Formula, Symmetry, Case, experimental value, Method, Remark, Result
ordered Al0.5Ga0.5Sb, "Cm, no. 8", -, -, PBEsol, -, calculated band gap 0.27 eV
CaCu5-type YNi5, -, "strontium at the yttrium position (Sr_{Y}), substitution level 1/6", -, LDA, doubtful, M_tot per cell 2.764 Bohr magnetons
WTi3O8, "Cmmm, no. 65", "bismuth at the titanium position (Bi_{Ti}) (site 1 of 2), substitution level 1/6", -, PBE, -, lattice parameter along the a axis 6.658 Å; b-axis length 6.840 Å; lattice parameter c 6.129 Å; average distance from the impurity site to the 6 nearest atoms 2.293 Å; lattice volume change on a per-atom basis 6.524 %
InGaO3(0001) slab, "R-3, no. 148", t_film = 19.1 Å, -, PBE+D3(BJ), -, CBM depth below vacuum 4.71 eV
AlBNAs, "Cm, no. 8", -, -, PBEsol, -, volume per atom 16.6 Å³/atom
ordered MoSSe0.5Te0.5, "P3m1, no. 156", "neutral selenium vacancy (V_{Se}) (site 2 of 2), 36-atom host supercell", -, r2SCAN+rVV10, -, mean outward displacement of first-shell atoms from the defect site -0.021 Å; maximum host-atom displacement 0.059 Å
ordered ZrSn0.5Ge0.5O4, "Immm, no. 71", -, -, HSE06@PBE, -, calculated band gap 3.80 eV
Rb3TaO8, I-42m, -, -, PBEsol, -, frequency of the highest optical mode at Γ in the computed cell 903.3 cm-1
YNi2Si2(100) slab, "I4/mmm, no. 139", t_film = 7.9 Å, -, PBE, -, vacuum work function 4.17 eV
Zr2Mo2S7Br, "Pm, no. 6", dopants close together, -, MACE-MPA-0 (machine-learned potential), doubtful: it includes the strain energy of another functional's geometry, energy of the pair relative to the two isolated defects 0.128 eV
monoclinic indium germanate(110) slab, -, t_film = 16.0 Å, -, PBE, -, CBM depth below vacuum 5.88 eV
B27 titanium monosilicide(001) slab, -, t_film = 7.4 Å, -, PBE, -, DOS within ~0.2 eV of EF 1.040 states/eV per atom
ordered PbHf0.5Ti0.5O3, "Pmm2, no. 25", -, -, r2SCAN, -, calculated largest energy gap near the Fermi level 2.713 eV; calculated energy gap between occupied and unoccupied states 2.713 eV
Li2SnN2(11-20) slab, "P-3m1, no. 164", t_film = 6.5 Å, -, HSE06, -, CBM depth below vacuum 3.20 eV
body-centered cubic niobium(111) slab, -, t_film = 5.7 Å, "Nb (Im-3m): mean surface energy = 2.1 J/m² (high temperature, printed temperature unit doubtful)", PBEsol, -, surface energy γ 2.63 J/m^2
ordered Mg0.5Zn0.5Se, "P3m1, no. 156", -, -, PBE, without LO-TO splitting, highest Γ-point phonon frequency 312 cm-1
ordered ZnSi0.25Ge0.75N2, "P1, no. 1", -, -, PET-MAD-S 1.6 (machine-learned potential), -, volume per atom 11.1 Å³/atom
L10 PdPt, P4/mmm, -, -, EAM (force field), -, volume per atom 14.7 Å³/atom
AgCuNiSn(110) slab, "F-43m, no. 216", t_film = 6.6 Å, -, LDA, doubtful: it includes the strain energy of another functional's geometry, surface energy γ 1.32 J/m^2
nickeline (nickel arsenide), -, "(11-20) slab, t_film = 7.3 Å", "bulk NiAs (niccolite, P63/mmc): band gap = 0 eV (metallic, no gap)", r2SCAN, -, calculated band gap 0.00 eV
Cd2ZnTe3(100) slab, "I-4m2, no. 119", t_film = 9.0 Å, -, HSE06, -, E_vac − E_VBM 5.70 eV
Mg4AsBr3Cl2, P-62m, "Cu substituting for Mg (next to 2 As and 3 Br), 25% Cu", -, TASK, doubtful, M_tot per cell 0.200 Bohr magnetons; highest spin magnetic moment among all atomic sites 0.063 Bohr magnetons
Al3Ni(111) slab, "Pm-3m, no. 221", t_film = 13.3 Å, -, r2SCAN+rVV10, -, vacuum work function 4.11 eV
cinnabar CdTe, P3121, "(10-10) surface, 5.2 Å film", "bulk CdTe (β, F-43m): band gap = 1.44 eV (300 K)", PBE+D3, -, calculated Eg^dir 1.474 eV